Computed values

1. Zr₄AuN₃ (P6₃/mmc, no. 194), carbon replacing nitrogen (C_N) (site 2 of 2), site fraction 1/18: r2SCAN lattice constant a 3.268 Å, lattice constant c 24.73 Å, mean distance from the doped site to its 6 nearest neighbours 2.278 Å, change in volume per atom 0.307 %
2. CuBSe2 (Pna21): HSE06 volume 17 Å³ per atom
3. In₄AlP₃Sb₂ (I4̄m2, no. 119): r2SCAN hole mass (harmonic mean over directions) 0.141 m_e
4. CdAs2 (Pna21): HSE06 calculated smallest direct gap 1.612 eV
5. CdInSbS (R3m, no. 160), copper replacing cadmium (Cu_Cd), site fraction 1/7: r2SCAN calculated gap between filled and empty levels 0.000 eV
6. Ta₂WCN₂ (P1, no. 1), oxygen replacing nitrogen (O_N) (site 2 of 2), site fraction 1/12: r2SCAN lattice constant a 2.892 Å, lattice constant b 5.158 Å, lattice constant c 5.224 Å, mean distance from the doped site to its 5 nearest neighbours 2.176 Å, change in volume per atom 0.195 %
7. Fr₂RbLuF₆ (Fm3̄m, no. 225): PBEsol energy of formation -3.3 eV per atom
8. Cr₄N(0 1 0) slab (Fdd2, no. 43), film 4.6 angstroms in thickness: LDA (remark: doubtful: it includes the strain energy of another functional's geometry) surface energy 3.0 J/m²
9. YMoN₃(0 0 1) slab (C2/c, no. 15), film 5.8 angstroms in thickness: r2SCAN surface energy 1.3 J/m²
10. Ti3VC2N2 (P4/mmm), neutral V vacancy, 32-atom cell, from the pure elements: TM (remark: doubtful: it includes the strain energy of another functional's geometry) defect formation energy 4.9 eV
11. CaPtZnAl2 (I4mm), Au substituting for Zn, 1 in 9: optPBE-vdW (remark: doubtful: it includes the strain energy of another functional's geometry) substitution energy -0.9 eV
12. YRh₄Ge₂(0 0 1) slab (P4₂/mnm, no. 136), film 7.7 angstroms in thickness: r2SCAN mean distance to the nearest neighbour 2.508 Å, distance between the film's outermost nuclei 6.045 Å, shortest distance between two atoms 2.425 Å
13. cubic NbC, fluorine replacing carbon (F_C), site fraction 1/16: PBEsol density of states within about 0.4 eV of the Fermi level 0.336 states/eV per atom
14. ScIn₂AlO₆ (R3, no. 146), neutral aluminum antisite on the indium site (Al_In) (site 2 of 2), 40-atom supercell, referenced to the pure elements: PBEsol defect formation energy -3.1 eV
15. Ti₃Ni₂AgAl₁₅ (Cm, no. 8): v2-sregTM density of states within about 0.4 eV of the Fermi level 0.503 states/eV per atom
16. Fe₂Nb₂O₇(0 1 0) slab (C2/m, no. 12), film 12.1 angstroms in thickness: HSEsol largest spin moment on one atom 3.608 μB